Simulation summary

- intermetallic Nb4Mo3Pt [Pmmm]: DFT-r2SCAN V/N 16.7 A^3/atom
- Sr2PtPd [Fm-3m]: DFT (LDA) formation energy -0.59 eV atom⁻¹